## magnesium tungsten oxide Mg<sub>2</sub>WO<sub>5</sub> (Cmcm), (100) surface, outermost layer Mg<sub>2</sub>WO<sub>5</sub>, subsurface Mg<sub>2</sub>WO<sub>5</sub>, from the bulk band edges
hybrid DFT (HSE06) results
ionization potential: 7.88 eV

## ordered Mg<sub>0.5</sub>Zn<sub>0.5</sub>SiP<sub>2</sub>(001) surface (I-4), outermost layer half a plane of P, subsurface MgSi, from the bulk band edges
DFT (r2SCAN) results
ionization potential: 5.88 eV

## TiV2O4 (Fd-3m), (311) surface, ending in half a plane of V over 4 O, from the bulk band edges
r2SCAN+U results
ionization potential: 3.84 eV

## clinopyroxene ZnCaGe<sub>2</sub>O<sub>6</sub>(110) surface, outermost layer O, subsurface ZnO, from the bulk band edges
hybrid DFT (HSE06) results
ionization potential: 8.48 eV

## ordered Mg<sub>0.5</sub>Cd<sub>0.5</sub>Se(11-20) surface (R3m), outermost layer MgCdSe<sub>2</sub>, subsurface MgCdSe<sub>2</sub>, from the bulk band edges
hybrid DFT (HSE06) results
ionization potential: 6.42 eV

## Rb<sub>2</sub>Mo<sub>3</sub>O<sub>12</sub>Se(10-10) surface (P6<sub>3</sub>), outermost layer half a plane of O, subsurface half a plane of O and O, from the bulk band edges
DFT (r2SCAN) results
ionization potential: 7.43 eV

## KNbS2 (P63/mmc), (10-10) surface, ending in S over KNb, from the bulk band edges
DFT (r2SCAN) results
ionization potential: 3.09 eV

## ZnP<sub>4</sub>O<sub>11</sub>(010) surface (P-1), outermost layer O, subsurface O, 2 O, P, PO, P and O, from the bulk band edges
hybrid DFT (HSE06) results
ionization potential: 9.99 eV

## AgBSe2 (P-1), (001) surface, ending in Se over Se and B, from the bulk band edges
hybrid DFT (HSE06) results
ionization potential: 5.74 eV

## calcium bismuth oxide Ca<sub>2</sub>Bi<sub>2</sub>O<sub>5</sub> (P-1), (010) surface, outermost layer CaBi, subsurface BiO, from the bulk band edges
hybrid DFT (HSE06) results
ionization potential: 5.42 eV

## C<sub>10</sub>H<sub>8</sub>CoN<sub>8</sub>O<sub>2</sub>(100) surface (P-1), outermost layer N, subsurface N and 2 C, from the bulk band edges
r2SCAN+rVV10 results
ionization potential: 6.23 eV

## strontium cobalt fluoride Sr<sub>2</sub>CoF<sub>6</sub> (P2<sub>1</sub>/c), (100) surface, outermost layer F, subsurface Sr, F and F, from the bulk band edges
r2SCAN+U results
ionization potential: 5.43 eV